DFT results

1. BiPtGaO6 (P-31c): DFT-r2SCAN avg. Bader charge (Bi) 2.51 e, avg. Bader charge (Pt) 1.75 e, avg. Bader charge (Ga) 2.03 e, avg. Bader charge (O) -1.05 e
2. tetragonal ordered K₀.₅Na₀.₅OH (I4/mcm): DFT-r2SCAN avg. Bader charge (K) 0.83 e, avg. Bader charge (Na) 0.87 e, avg. Bader charge (O) -1.36 e, avg. Bader charge (H) 0.50 e
3. orthorhombic Na₂LuWO₄(PO₄) (Ibca): DFT-r2SCAN avg. Bader charge (Na) 0.91 e, avg. Bader charge (Lu) 2.29 e, avg. Bader charge (W) 2.94 e, avg. Bader charge (P) 3.88 e, avg. Bader charge (O) -1.37 e
4. orthorhombic Y₃Co₃Ni (Cmcm): DFT-r2SCAN avg. Bader charge (Y) 1.46 e, avg. Bader charge (Co) -1.17 e, avg. Bader charge (Ni) -0.88 e
5. Fr4RbBr5 (Immm): r²SCAN+rVV10 avg. Bader charge (Fr) 0.84 e, avg. Bader charge (Rb) 0.85 e, avg. Bader charge (Br) -0.84 e
6. orthorhombic Ba₃PdAg₂ (Pnma): DFT-r2SCAN avg. Bader charge (Ba) 1.11 e, avg. Bader charge (Pd) -1.12 e, avg. Bader charge (Ag) -1.10 e
7. FePd4Au3 (P4/mmm): DFT-r2SCAN avg. Bader charge (Fe) 0.78 e, avg. Bader charge (Pd) -0.12 e, avg. Bader charge (Au) -0.11 e
8. rhombohedral calcium zirconium phosphate (R-3): DFT-r2SCAN avg. Bader charge (Ca) 1.71 e, avg. Bader charge (Zr) 2.82 e, avg. Bader charge (P) 3.92 e, avg. Bader charge (O) -1.52 e
9. tetragonal Ba₂Sc₂Sb₂S (I4/mmm): r²SCAN+rVV10 avg. Bader charge (Ba) 1.18 e, avg. Bader charge (Sc) 1.53 e, avg. Bader charge (Sb) -1.88 e, avg. Bader charge (S) -1.66 e
10. triclinic Rb₂PbRhCl₈ (P-1): r²SCAN+rVV10 avg. Bader charge (Rb) 0.87 e, avg. Bader charge (Pb) 1.45 e, avg. Bader charge (Rh) 1.06 e, avg. Bader charge (Cl) -0.53 e
11. hexagonal lanthanum monosulfide (P6₃/mmc): r²SCAN+rVV10 avg. Bader charge (La) 1.48 e, avg. Bader charge (S) -1.48 e
12. hexagonal Ti₆PdGe₂ (P-62m): DFT-r2SCAN avg. Bader charge (Ti) 1.03 e, avg. Bader charge (Pd) -2.35 e, avg. Bader charge (Ge) -1.92 e